First-principles data

With DFT (PBEsol), we obtain for NpPt (space group Cmcm) (+3% biaxial strain in the (001) plane, other dimensions held) a mean nearest-neighbour distance of 2.866 Å, a d_min(Pt–first shell) of 2.866 Å and a maximum first-shell bond length around platinum of 3.159 Å. Calculations on Mo4ScW (space group C2/m) (+2% uniaxial strain along [001], other dimensions held) with r2SCAN meta-GGA yield a mean nearest-neighbour distance of 2.729 Å, a d_min(W–first shell) of 2.792 Å and a maximum first-shell bond length around tungsten of 2.795 Å.